Calculated properties

At the r2SCAN level, Y10Ga3Si3 [P-62m] shows a hydrostatic bulk modulus of 66.7 GPa.